Calculated properties

compound & system & theory & remark & result \\
\hline
bare tungsten(110) & reaction [C2H3O2]* + HfCpCl3 → Cl* + [C2H3O2]Hf(C5H5)Cl2* (HfCpCl3 = trichloro(cyclopentadienyl)hafnium) at a full inhibitor layer of acetic acid (bound by AcOH → C2H3O2* + ½ H2; 7.4 per nm²), less one molecule per cell,, in-plane cell area 1.48 nm², pressure of the gas 10 Pa & transition-state theory on rev-vdW-DF2//r2SCAN+rVV10 & not checked against measurements; a product has no bond to the surface, and might desorb; an unconfirmed saddle; with estimated vibrations & common logarithm of the rate coefficient for the reverse process (per second) at 250 °C -4.9 \\
methyl-terminated amorphous SiO₂ with residual OH (2.8 Si-CH₃ and 1.4 OH per nm²), a model of SiOCH & reaction [C4H9O3P]H* + MoCl5 → [C4H9O3P]MoCl4* + HCl at a full inhibitor layer of butylphosphonic acid (bound by BuPO3H2 + OH* → PC4H10O3* + H2O; 0.7 per nm²), in-plane cell area 1.45 nm², pressure of the gas 10 Pa & transition-state theory on rev-vdW-DF2//r2SCAN+rVV10 & not checked against measurements; a chelated product may be lower; one patch of a glass that a learned potential made; the slab may have a lower form; with estimated vibrations & common logarithm of the rate coefficient for the reverse process (per second) at 400 °C 11.1; E_a,des of the gaseous product at 400 °C (Arrhenius) 0.39 eV; log10 of the desorption rate constant of the gaseous product in s⁻¹ at 400 °C 10.8 \\
bare ruthenium(0001) & reaction C6H13S* + H2 → HexSH + H* at a full inhibitor layer of hexanethiol (bound by HexSH → C6H13S* + ½ H2; 5.7 per nm²), in-plane cell area 1.57 nm², pressure of the gas 10 Pa & transition-state theory on optB88-vdW//r2SCAN+rVV10 & r2SCAN+rVV10 missed its lab check on layers' densities and losses; a higher saddle may lie on the way; a lower path may exist & common logarithm of the rate coefficient for the reverse process (per second) at 250 °C 12.2; log10 of the reactive uptake coefficient at 250 °C -18.5 \\
a-HfO₂ with a surface OH coverage of 6.7 per nm² & reaction O-H* + Hf(NMe2)4 → O-Hf(NMe2)3* + HNMe2 (Hf(NMe2)4 = tetrakis(dimethylamido)hafnium) at a full inhibitor layer of methanethiol (bound by MeSH + OH* → CH3S* + H2O; 3.3 per nm²), in-plane cell area 1.19 nm², pressure of the gas 10 Pa & transition-state theory on optB88-vdW//r2SCAN+rVV10 & not checked against measurements; from a constrained structure, not a true saddle; one patch of a glass that a learned potential made; with estimated vibrations & common logarithm of the rate coefficient for the reverse process (per second) at 250 °C 12.4; log10 of the reactive uptake coefficient at 250 °C 0.0 \\
bare copper(111) & reaction HfCp(NMe2)3 → C11H22HfN3* + H* (by C-H scission; HfCp(NMe2)3 = (cyclopentadienyl)tris(dimethylamido)hafnium) at a full inhibitor layer of ethanethiol (bound by EtSH → C2H5S* + ½ H2; 6.1 per nm²), less one molecule per cell,, in-plane cell area 1.48 nm², pressure of the gas 10 Pa & transition-state theory on rev-vdW-DF2//r2SCAN+rVV10 & not checked against measurements; a product has no bond to the surface, and might desorb; the inhibitors move aside, over an unknown barrier; with estimated vibrations & common logarithm of the rate coefficient for the reverse process (per second) at 250 °C 6.0 \\
a-Al₂O₃ with a surface OH coverage of 7.2 per nm² & reaction OH* + pyrrole → NC4H4* + H2O, in-plane cell area 1.11 nm², pressure of the gas 10 Pa & transition-state theory on ωB97M-V//r2SCAN+rVV10 & r2SCAN+rVV10 missed its lab check on sticking probabilities; one patch of a glass that a learned potential made; other bonds change too; the slab has a lower form & common logarithm of the rate coefficient for the reverse process (per second) at 250 °C 11.6; log10 of the reactive uptake coefficient at 250 °C -10.1 \\
pristine TiN(100) & reaction MoO2Cl2 → MoO2Cl* + Cl* at a full inhibitor layer of pyridine (bound by pyridine → C5H4N* + ½ H2; 4.5 per nm²), in-plane cell area 1.78 nm², pressure of the gas 10 Pa & transition-state theory on optB88-vdW//r2SCAN+rVV10 & not checked against measurements; from a constrained structure, not a true saddle; the top may be a constrained point on the way into the layer; with estimated vibrations & common logarithm of the rate coefficient for the reverse process (per second) at 400 °C 4.6 \\
bare molybdenum(110) & reaction Ru(C6H6)(chd) → C12H13Ru* + H* (by C-H scission; Ru(C6H6)(chd) = (benzene)(1,3-cyclohexadiene)ruthenium), in-plane cell area 1.12 nm², pressure of the gas 10 Pa & transition-state theory on r2SCAN+rVV10 & this method missed its lab check on sticking probabilities & common logarithm of the rate coefficient for the reverse process (per second) at 250 °C -2.0; log10 of the reactive uptake coefficient at 250 °C 0.0 \\
a-Si₃N₄ with an areal density of 4.3 per nm² for NH₂ and 4.3 per nm² for NH & reaction Co(CO)3(NO) → Co(CO)2(NO)* + CO, in-plane cell area 1.16 nm², pressure of the gas 10 Pa & transition-state theory on rev-vdW-DF2//r2SCAN+rVV10 & this method missed its lab check on sticking probabilities; its edge-sharing tetrahedra may be unusually reactive; one patch of a glass that a learned potential made; the slab has a lower form & common logarithm of the rate coefficient for the reverse process (per second) at 250 °C 7.3; log10 of the reactive uptake coefficient at 250 °C -10.8 \\